[r2SCAN] interstitial N at the (011) twin boundary in MnP-type NiSi, most stable interstitial site that displaces no host atom, one solute atom per 0.66 nm² (remark: not checked against measurements): ΔE for moving the solute from an interstitial site in bulk NiSi to the segregation site (negative = downhill) = -0.25 eV